Simulation summary

Calculations on an isolated pair of neutral B and Hg atoms (lowest electronic state found, relative to the separate atoms) with scalar-relativistic MP2 (remark: not checked against measurements) yield an interaction potential at an internuclear distance of 1.1 Å of 32.25 eV, an interaction potential at an internuclear distance of 1.2 Å of 20.58 eV, an interaction potential at an internuclear distance of 1.3 Å of 13.08 eV, an interaction potential at an internuclear distance of 1.4 Å of 8.282 eV, an interaction potential at an internuclear distance of 1.5 Å of 5.036 eV and an interaction potential at an internuclear distance of 1.6 Å of 2.937 eV.

Calculations on the Be–Rh pair (neutral atoms, isolated) (lowest-lying state found, measured from the free-atom dissociation limit) with scalar-relativistic LDA (remark: not checked against measurements) yield an interaction potential at an internuclear distance of 0.125 Å of 8307.6 eV, an interaction potential at an internuclear distance of 0.15 Å of 6011.7 eV, an interaction potential at an internuclear distance of 0.2 Å of 3533.8 eV, an interaction potential at an internuclear distance of 0.25 Å of 2284.0 eV, an interaction potential at an internuclear distance of 0.3 Å of 1525.7 eV and an interaction potential at an internuclear distance of 0.35 Å of 1040.6 eV.

Calculations on the Cs–Hg pair (neutral atoms, isolated) (lowest-lying state found, measured from the free-atom dissociation limit) with scalar-relativistic PBE0 (remark: not checked against measurements) yield an interaction potential at an internuclear distance of 2.6 Å of 1.723 eV, an interaction potential at an internuclear distance of 2.8 Å of 1.022 eV, an interaction potential at an internuclear distance of 3 Å of 0.544 eV, an interaction potential at an internuclear distance of 3.25 Å of 0.209 eV, an interaction potential at an internuclear distance of 3.5 Å of 0.042 eV and an interaction potential at an internuclear distance of 3.75 Å of -0.035 eV.

With scalar-relativistic ωB97M-V, we obtain for an isolated pair of neutral Nb and W atoms (lowest electronic state found, relative to the separate atoms) (remark: not checked against measurements) an interaction potential at an internuclear distance of 0.35 Å of 10176.5 eV, an interaction potential at an internuclear distance of 0.4 Å of 6979.4 eV, an interaction potential at an internuclear distance of 0.45 Å of 4890.9 eV, an interaction potential at an internuclear distance of 0.5 Å of 3444.2 eV, an interaction potential at an internuclear distance of 0.6 Å of 1813.9 eV and an interaction potential at an internuclear distance of 0.7 Å of 1032.3 eV.

With scalar-relativistic MP2, we obtain for the Ar–Mn pair (neutral atoms, isolated) (lowest-lying state found, measured from the free-atom dissociation limit) (remark: not checked against measurements) an interaction potential at an internuclear distance of 3.25 Å of 0.091 eV and an interaction potential at an internuclear distance of 3.5 Å of 0.034 eV.

With scalar-relativistic r²SCAN, we obtain for the Te–Cs pair (neutral atoms, isolated) (lowest-lying state found, measured from the free-atom dissociation limit) (remark: not checked against measurements) an interaction potential at an internuclear distance of 0.8 Å of 803.5 eV, an interaction potential at an internuclear distance of 0.9 Å of 517.9 eV, an interaction potential at an internuclear distance of 1 Å of 338.7 eV, an interaction potential at an internuclear distance of 1.1 Å of 228.1 eV, an interaction potential at an internuclear distance of 1.2 Å of 157.6 eV and an interaction potential at an internuclear distance of 1.3 Å of 110.9 eV.

Calculations on an isolated pair of neutral Zn and Rh atoms (lowest electronic state found, relative to the separate atoms) with scalar-relativistic Hartree-Fock (remark: not checked against measurements) yield an interaction potential at an internuclear distance of 0.7 Å of 601.0 eV, an interaction potential at an internuclear distance of 0.8 Å of 357.6 eV, an interaction potential at an internuclear distance of 0.9 Å of 222.9 eV, an interaction potential at an internuclear distance of 1 Å of 141.7 eV, an interaction potential at an internuclear distance of 1.1 Å of 91.03 eV and an interaction potential at an internuclear distance of 1.2 Å of 59.35 eV.

With scalar-relativistic PBE0, we obtain for the Zn–Ru pair (neutral atoms, isolated) (lowest-lying state found, measured from the free-atom dissociation limit) (remark: not checked against measurements) an interaction potential at an internuclear distance of 0.7 Å of 589.6 eV, an interaction potential at an internuclear distance of 0.8 Å of 347.0 eV, an interaction potential at an internuclear distance of 0.9 Å of 213.6 eV, an interaction potential at an internuclear distance of 1 Å of 134.2 eV, an interaction potential at an internuclear distance of 1.1 Å of 84.86 eV and an interaction potential at an internuclear distance of 1.2 Å of 54.05 eV.

With scalar-relativistic ωB97M-V, we obtain for an isolated pair of neutral V and Tc atoms (lowest electronic state found, relative to the separate atoms) (remark: not checked against measurements) an interaction potential at an internuclear distance of 1.2 Å of 28.40 eV, an interaction potential at an internuclear distance of 1.3 Å of 13.83 eV, an interaction potential at an internuclear distance of 1.4 Å of 5.454 eV, an interaction potential at an internuclear distance of 1.5 Å of 0.970 eV and an interaction potential at an internuclear distance of 1.6 Å of -1.122 eV.

With scalar-relativistic r²SCAN, we obtain for the Cl–Cs pair (neutral atoms, isolated) (lowest-lying state found, measured from the free-atom dissociation limit) (remark: not checked against measurements) an interaction potential at an internuclear distance of 0.6 Å of 965.3 eV, an interaction potential at an internuclear distance of 0.7 Å of 584.8 eV, an interaction potential at an internuclear distance of 0.8 Å of 379.4 eV, an interaction potential at an internuclear distance of 0.9 Å of 257.1 eV, an interaction potential at an internuclear distance of 1 Å of 177.7 eV and an interaction potential at an internuclear distance of 1.1 Å of 123.6 eV.

With scalar-relativistic CCSD(T), we obtain for the Mo–Sn pair (neutral atoms, isolated) (lowest-lying state found, measured from the free-atom dissociation limit) (remark: not checked against measurements) an interaction potential at an internuclear distance of 0.9 Å of 368.6 eV, an interaction potential at an internuclear distance of 1 Å of 237.4 eV, an interaction potential at an internuclear distance of 1.1 Å of 157.2 eV, an interaction potential at an internuclear distance of 1.2 Å of 105.2 eV, an interaction potential at an internuclear distance of 1.3 Å of 70.70 eV and an interaction potential at an internuclear distance of 1.4 Å of 47.63 eV.

With scalar-relativistic r²SCAN, we obtain for the Sr–Ba pair (neutral atoms, isolated) (lowest-lying state found, measured from the free-atom dissociation limit) (remark: not checked against measurements) an interaction potential at an internuclear distance of 0.8 Å of 623.2 eV, an interaction potential at an internuclear distance of 0.9 Å of 404.0 eV, an interaction potential at an internuclear distance of 1 Å of 273.8 eV, an interaction potential at an internuclear distance of 1.1 Å of 190.3 eV, an interaction potential at an internuclear distance of 1.2 Å of 133.9 eV and an interaction potential at an internuclear distance of 1.3 Å of 95.15 eV.

With scalar-relativistic PBE0, we obtain for the V–I pair (neutral atoms, isolated) (lowest-lying state found, measured from the free-atom dissociation limit) (remark: not checked against measurements) an interaction potential at an internuclear distance of 2.2 Å of -2.265 eV.

With scalar-relativistic ωB97M-V, we obtain for the Si–Co pair (neutral atoms, isolated) (lowest-lying state found, measured from the free-atom dissociation limit) (remark: not checked against measurements) an interaction potential at an internuclear distance of 1.8 Å of -1.321 eV and an interaction potential at an internuclear distance of 2 Å of -2.005 eV.

Calculations on an isolated pair of neutral Ge and Nb atoms (lowest electronic state found, relative to the separate atoms) with scalar-relativistic PBE0 (remark: not checked against measurements) yield an interaction potential at an internuclear distance of 2.2 Å of -2.039 eV.

Calculations on the Ru–Ba pair (neutral atoms, isolated) (lowest-lying state found, measured from the free-atom dissociation limit) with scalar-relativistic CCSD(T) (remark: not checked against measurements) yield an interaction potential at an internuclear distance of 0.9 Å of 426.1 eV, an interaction potential at an internuclear distance of 1 Å of 268.4 eV, an interaction potential at an internuclear distance of 1.1 Å of 167.8 eV, an interaction potential at an internuclear distance of 1.2 Å of 104.3 eV, an interaction potential at an internuclear distance of 1.3 Å of 64.33 eV and an interaction potential at an internuclear distance of 1.4 Å of 39.04 eV.

With scalar-relativistic ωB97M-V, we obtain for the Ge–Bi pair (neutral atoms, isolated) (lowest-lying state found, measured from the free-atom dissociation limit) (remark: not checked against measurements; lacks spin-orbit coupling, which matters here) an interaction potential at an internuclear distance of 1.1 Å of 141.8 eV, an interaction potential at an internuclear distance of 1.2 Å of 90.39 eV, an interaction potential at an internuclear distance of 1.3 Å of 58.14 eV, an interaction potential at an internuclear distance of 1.4 Å of 37.41 eV, an interaction potential at an internuclear distance of 1.5 Å of 23.80 eV and an interaction potential at an internuclear distance of 1.6 Å of 14.72 eV.

Calculations on the C–Zn pair (neutral atoms, isolated) (lowest-lying state found, measured from the free-atom dissociation limit) with scalar-relativistic MP2 (remark: not checked against measurements) yield an interaction potential at an internuclear distance of 1.5 Å of 1.494 eV, an interaction potential at an internuclear distance of 1.6 Å of 0.376 eV and an interaction potential at an internuclear distance of 1.8 Å of -0.592 eV.

With scalar-relativistic LDA, we obtain for an isolated pair of neutral Ni and Y atoms (lowest electronic state found, relative to the separate atoms) (remark: not checked against measurements) an interaction potential at an internuclear distance of 2 Å of -4.651 eV.

Calculations on the F–K pair (neutral atoms, isolated) (lowest-lying state found, measured from the free-atom dissociation limit) with scalar-relativistic LDA (remark: not checked against measurements) yield an interaction potential at an internuclear distance of 0.4 Å of 806.0 eV, an interaction potential at an internuclear distance of 0.45 Å of 609.1 eV, an interaction potential at an internuclear distance of 0.5 Å of 460.3 eV, an interaction potential at an internuclear distance of 0.6 Å of 254.4 eV, an interaction potential at an internuclear distance of 0.7 Å of 141.5 eV and an interaction potential at an internuclear distance of 0.8 Å of 80.83 eV.

With scalar-relativistic CCSD(T), we obtain for an isolated pair of neutral Ne and S atoms (lowest electronic state found, relative to the separate atoms) (remark: not checked against measurements) an interaction potential at an internuclear distance of 0.8 Å of 87.23 eV, an interaction potential at an internuclear distance of 0.9 Å of 52.32 eV, an interaction potential at an internuclear distance of 1 Å of 32.33 eV, an interaction potential at an internuclear distance of 1.1 Å of 20.57 eV, an interaction potential at an internuclear distance of 1.2 Å of 13.47 eV and an interaction potential at an internuclear distance of 1.3 Å of 9.094 eV.

Calculations on an isolated neutral W–W atom pair (lowest-lying state found, measured from the free-atom dissociation limit) with scalar-relativistic PBE0 (remark: not checked against measurements; lacks spin-orbit coupling, which matters here) yield an interaction potential at an internuclear distance of 1.1 Å of 155.8 eV, an interaction potential at an internuclear distance of 1.2 Å of 91.72 eV, an interaction potential at an internuclear distance of 1.3 Å of 52.76 eV, an interaction potential at an internuclear distance of 1.4 Å of 28.94 eV, an interaction potential at an internuclear distance of 1.5 Å of 14.53 eV and an interaction potential at an internuclear distance of 1.6 Å of 6.021 eV.

With scalar-relativistic ωB97M-V, we obtain for the Ru–Au pair (neutral atoms, isolated) (lowest-lying state found, measured from the free-atom dissociation limit) (remark: not checked against measurements) an interaction potential at an internuclear distance of 1.5 Å of 26.87 eV, an interaction potential at an internuclear distance of 1.6 Å of 16.90 eV, an interaction potential at an internuclear distance of 1.8 Å of 5.911 eV, an interaction potential at an internuclear distance of 2 Å of 0.918 eV, an interaction potential at an internuclear distance of 2.2 Å of -1.265 eV and an interaction potential at an internuclear distance of 2.4 Å of -2.025 eV.

With scalar-relativistic Hartree-Fock, we obtain for an isolated pair of neutral Na and Lu atoms (lowest electronic state found, relative to the separate atoms) (remark: not checked against measurements) an interaction potential at an internuclear distance of 0.6 Å of 621.1 eV, an interaction potential at an internuclear distance of 0.7 Å of 355.5 eV, an interaction potential at an internuclear distance of 0.8 Å of 215.9 eV, an interaction potential at an internuclear distance of 0.9 Å of 139.0 eV, an interaction potential at an internuclear distance of 1 Å of 93.35 eV and an interaction potential at an internuclear distance of 1.1 Å of 63.70 eV.

With scalar-relativistic r²SCAN, we obtain for an isolated pair of neutral Mg and Kr atoms (lowest electronic state found, relative to the separate atoms) (remark: not checked against measurements) an interaction potential at an internuclear distance of 0.2 Å of 8259.5 eV, an interaction potential at an internuclear distance of 0.25 Å of 5179.7 eV, an interaction potential at an internuclear distance of 0.3 Å of 3388.3 eV, an interaction potential at an internuclear distance of 0.35 Å of 2306.0 eV, an interaction potential at an internuclear distance of 0.4 Å of 1633.5 eV and an interaction potential at an internuclear distance of 0.45 Å of 1200.4 eV.

With scalar-relativistic r²SCAN, we obtain for the Ca–Tc pair (neutral atoms, isolated) (lowest-lying state found, measured from the free-atom dissociation limit) (remark: not checked against measurements; r2SCAN's free Tc atom has a configuration that isn't the lowest in CCSD(T)) an interaction potential at an internuclear distance of 0.9 Å of 182.7 eV, an interaction potential at an internuclear distance of 1 Å of 112.8 eV, an interaction potential at an internuclear distance of 1.1 Å of 71.02 eV, an interaction potential at an internuclear distance of 1.2 Å of 44.91 eV, an interaction potential at an internuclear distance of 1.3 Å of 27.70 eV and an interaction potential at an internuclear distance of 1.4 Å of 16.59 eV.

Calculations on the Ba–La pair (neutral atoms, isolated) (lowest-lying state found, measured from the free-atom dissociation limit) with scalar-relativistic PBE0 (remark: not checked against measurements) yield an interaction potential at an internuclear distance of 2.4 Å of 0.891 eV, an interaction potential at an internuclear distance of 2.6 Å of -0.223 eV and an interaction potential at an internuclear distance of 2.8 Å of -0.731 eV.

Calculations on the K–Re pair (neutral atoms, isolated) (lowest-lying state found, measured from the free-atom dissociation limit) with scalar-relativistic r²SCAN (remark: not checked against measurements; lacks spin-orbit coupling, which matters here) yield an interaction potential at an internuclear distance of 2.8 Å of -0.362 eV.

With scalar-relativistic LDA, we obtain for the Be–Te pair (neutral atoms, isolated) (lowest-lying state found, measured from the free-atom dissociation limit) (remark: not checked against measurements) an interaction potential at an internuclear distance of 0.9 Å of 65.61 eV, an interaction potential at an internuclear distance of 1 Å of 43.03 eV, an interaction potential at an internuclear distance of 1.1 Å of 28.45 eV, an interaction potential at an internuclear distance of 1.2 Å of 18.45 eV, an interaction potential at an internuclear distance of 1.3 Å of 11.31 eV and an interaction potential at an internuclear distance of 1.4 Å of 6.203 eV.

With scalar-relativistic PBE0, we obtain for the Ru–Sb pair (neutral atoms, isolated) (lowest-lying state found, measured from the free-atom dissociation limit) (remark: not checked against measurements) an interaction potential at an internuclear distance of 0.8 Å of 623.1 eV, an interaction potential at an internuclear distance of 0.9 Å of 390.8 eV, an interaction potential at an internuclear distance of 1 Å of 252.6 eV, an interaction potential at an internuclear distance of 1.1 Å of 165.1 eV, an interaction potential at an internuclear distance of 1.2 Å of 108.2 eV and an interaction potential at an internuclear distance of 1.3 Å of 70.50 eV.

With scalar-relativistic MP2, we obtain for the Cu–Ru pair (neutral atoms, isolated) (lowest-lying state found, measured from the free-atom dissociation limit) (remark: not checked against measurements) an interaction potential at an internuclear distance of 0.3 Å of 8122.1 eV, an interaction potential at an internuclear distance of 0.35 Å of 5460.0 eV, an interaction potential at an internuclear distance of 0.4 Å of 3779.5 eV, an interaction potential at an internuclear distance of 0.45 Å of 2702.9 eV, an interaction potential at an internuclear distance of 0.5 Å of 1987.4 eV and an interaction potential at an internuclear distance of 0.6 Å of 1044.9 eV.

With scalar-relativistic CCSD(T), we obtain for the C–Mn pair (neutral atoms, isolated) (lowest-lying state found, measured from the free-atom dissociation limit) (remark: not checked against measurements) an interaction potential at an internuclear distance of 0.35 Å of 884.2 eV, an interaction potential at an internuclear distance of 0.4 Å of 634.8 eV, an interaction potential at an internuclear distance of 0.45 Å of 465.8 eV, an interaction potential at an internuclear distance of 0.5 Å of 342.6 eV, an interaction potential at an internuclear distance of 0.6 Å of 184.0 eV and an interaction potential at an internuclear distance of 0.7 Å of 100.3 eV.